First-principles data

* Ni6PdSi4 (space group P3m1, no. 156): MACE-MPA-0 (machine-learned potential) elastic stiffness coefficient c44 28.58 GPa, polycrystalline Poisson's ratio ν (Hill average) 0.402, v_L (polycrystal) 5.467 km/s, polycrystalline transverse sound velocity 2.216 km/s, Debye temperature derived from elastic moduli 323.1 K
* Sc3GaO (space group C2/c): r2SCAN atomic volume 17.8 Å^3/atom
* elpasolite CrCs2F6K: r2SCAN Hill shear modulus 20.52 GPa, Young's modulus E in the Hill approximation 52.75 GPa, elastic stiffness coefficient c11 79.61 GPa, elastic stiffness coefficient c12 21.56 GPa, elastic stiffness coefficient c44 16.23 GPa, max. atomic spin moment m_s 2.554 μB
* CrN5VW3 (space group R3m, no. 160), at 4.5 GPa: r2SCAN (remark: not the ground state) total magnetic moment per atom 0.48 μ_B/atom
* CaO5SrTe (space group P1, no. 1): HSE06 formation enthalpy -2.15 eV atom⁻¹
* Co3CuW2 (space group R-3m, no. 166), on the lattice of Nb2Co3Cu: LAK computed E_g 0.00 eV
* Cu2Ir4TiZr (space group P4/mmm, no. 123), +1% biaxial strain in the (100) plane: MACE-MPA-0 (machine-learned potential) elastic strain energy 3.129 meV atom⁻¹, avg. in-plane stress (+ = tension) 3.338 GPa
* Ce2MoO6 (space group I-42m, no. 121): PBEsol+SOC computed E_g 0.00 eV